Calculated properties

[DFT-r2SCAN] MgZr3Ti2 (space group P4/mmm), (110) surface, 6.4 Å film: density of states within about 0.2 eV of the Fermi level = 1.541 states/eV per atom